{"formula": "rhombohedral FeCl3 (iron chloride)", "sg": "R-3c", "xc": "r²SCAN+U+rVV10", "largest altermagnetic splitting [eV]": 0.23, "mean altermagnetic splitting [eV]": 0.031, "lead of the best altermagnetic order over the best other [meV per magnetic atom]": 36.0}
{"formula": "monoclinic PtRhF8 (platinum rhodium fluoride)", "sg": "C2", "xc": "r2SCAN", "formation energy [eV per atom]": -1.5}
{"formula": "tetragonal AgInCr2Te4 (silver indium chromium telluride)", "sg": "I-42m", "xc": "HSE06", "calculated band gap [eV]": 0.0}
{"formula": "trigonal EuSiP2O8", "sg": "P-3", "xc": "r²SCAN+U, with Eu²⁺ and U = 5 eV", "position of the lowest empty 4f level by r2SCAN+U [eV]": 13.1, "position of the highest filled 4f level by r2SCAN+U [eV]": 2.2}
{"formula": "Cu6TaNbTe8", "sg": "P-4m2", "xc": "HSEsol", "calculated band gap [eV]": 1.6}
{"formula": "tetragonal Th-Tl-In compound ThTl2In", "sg": "P4/mmm", "xc": "r2SCAN", "density [g/cm³]": 11.50, "cohesive energy [eV/atom]": 3.42, "states at Fermi level [per eV per atom]": 0.631}
{"formula": "tetragonal TcCl2F2", "sg": "I-42m", "xc": "r2SCAN", "energy above competing phases [meV/atom]": 28}
{"formula": "AgTcCl6", "sg": "P-1", "xc": "r2SCAN", "largest atomic moment [μB]": 1.71, "magnetisation [T]": 0.12, "size of the spin polarisation at Fermi level [%]": 100, "lead of parallel spins over the best other order [meV per magnetic atom]": 10}